| Formula | Space group | System | Theory | CBM effective mass [m₀] | lab value |
|---|---|---|---|---|---|
| Ba2SiP4 | I-42d | - | HSE06 with spin-orbit coupling where it matters, over all directions | 0.78 | - |
| PtGeTe | P2_13 | carriers: electrons | HSE06 with spin-orbit coupling where it matters, over all directions | 0.95 | - |
| Cd5OS4 | I-4m2 | - | HSE06 with spin-orbit coupling where it matters, over all directions | 0.18 | - |
| HgGeF6 | P42/m | carriers: electrons | HSE06 with spin-orbit coupling where it matters | 0.43 | - |
| HgSnF6 | P-1 | carriers: electrons | HSE06 with spin-orbit coupling where it matters | 0.43 | - |
| ordered CdTe0.5S0.5 | R3m | carriers: both | HSE06 with spin-orbit coupling where it matters, over all directions | 0.14 | - |
| thenardite-type cadmium orthosilicate | - | - | HSE06 with spin-orbit coupling where it matters | 0.33 | - |
| RaAg2GeS4 | I222 | - | r2SCAN, without spin-orbit coupling, over all directions | 0.29 | - |
| BaAg2GeS4 | I-42m | - | r2SCAN, without spin-orbit coupling, over all directions | 0.24 | - |
| Li2SiP2 | Fdd2 | carriers: both | HSE06 with spin-orbit coupling where it matters, over all directions | 0.43 | - |
| InSbS3 | Pnma | carriers: electrons | HSE06 with spin-orbit coupling where it matters, over all directions | 0.47 | - |
| ordered BaMg1.5Cd0.5As2 | C222 | carriers: both | HSE06 with spin-orbit coupling where it matters, over all directions | 0.43 | - |
| ordered CuIn0.5Ga0.5O2 | P-3m1 | - | HSE06 with spin-orbit coupling where it matters, over all directions | 0.47 | - |
| Hg3TeI4 | Cc | - | HSE06 with spin-orbit coupling where it matters, over all directions | 0.30 | - |
| In2Se3 | Cmc21 | carriers: electrons | HSE06 with spin-orbit coupling where it matters, over all directions | 0.38 | In2Se3 (phase not stated): electron mass = 0.24 m_e |
| Na2CdGeO4 | Pmn21 | - | DFT-r2SCAN | 0.37 | - |
| Sr2PbTiO6 | P2_1/c | - | r2SCAN, without spin-orbit coupling, over all directions | 0.49 | - |
| monoclinic As2Se3 | P21/c | - | r2SCAN+rVV10, without spin-orbit coupling, over all directions | 0.84 | As2Se3 (phase not stated): electron mass = 0.36 m_e |
| ZnSi2Se | R3m | - | HSE06 with spin-orbit coupling where it matters, over all directions | 0.30 | - |
| CdZnInOF5 | Pca2_1 | - | r2SCAN+rVV10, without spin-orbit coupling, over all directions | 0.37 | - |
| Ag2CdSiS4 | I-42m | - | r2SCAN, without spin-orbit coupling, over all directions | 0.23 | - |
| Zn5Se3Cl4 | C2/m | - | DFT-r2SCAN | 0.31 | - |
| Mg3As2 (trimagnesium diarsenide) | Fdd2 | carriers: both | HSE06 with spin-orbit coupling where it matters, over all directions | 0.41 | - |